Simulation summary

1. thermal ALD of Mo on Mo(110) from MoH2(EtCp)2, then O3, then H2, doses: 10 Pa for 2 s then 100 Pa for 10 s then 100 Pa for 10 s, with 5 s purges: a mean-field microkinetic model on optB88-vdW//rev-vdW-DF2 (worse than guessing on published processes) (remark: this model missed its lab check; the precursor already loosens a ligand as it lands; the model has no sink for the precursor's carbon, so any that stays limits growth; saturation is unsure, as dense layers rebuild the surface; no growth of Mo, with solid MoO2 favoured; that may be false, as this functional puts deposition too far uphill) net Mo gain per ALD cycle at a substrate temperature of 100 °C 0.00 atoms/nm², net Mo gain per ALD cycle at a substrate temperature of 200 °C 0.00 atoms/nm², net Mo gain per ALD cycle at a substrate temperature of 300 °C 0.00 atoms/nm²